bare Rh(111), surface Rh atom (bonded to 9 Rh, and to In of the adsorbate; level with the adsorbate-free surface's top heavy atom; one of 3 alike) beside the adsorbed product of the step InMe3 → InMe2* + Me*, coverage 1.01 per nm² | r2SCAN+rVV10 (remark: the product may have lower forms) | shortest bond length Rh-Rh 2.63 Å | longest bond length Rh-Rh 2.73 Å | bond length Rh-In (to the adsorbate) 2.76 Å